Simulation summary

compound, system, theory, remark, transition-state Mo–F distance (reacting atoms) [Å], transition-state Cl–Hf distance (reacting atoms) [Å], transition-state Mo–Cl distance (reacting atoms) [Å], transition-state F–Hf distance (reacting atoms) [Å]
F-terminated amorphous HfO2 (6.7 F nm⁻²), "reaction MoO2Cl2 → MoO2Cl* + Cl* at a full inhibitor layer of butanethiol (bound by BuSH + F* → C4H9S* + HF; 4.2 per nm²), less one molecule per cell,, 1.19 nm² supercell", r2SCAN+rVV10, an unconfirmed saddle; one patch of a glass that a learned potential made; the slab has a lower form, 2.27, 2.69, 2.99, 2.05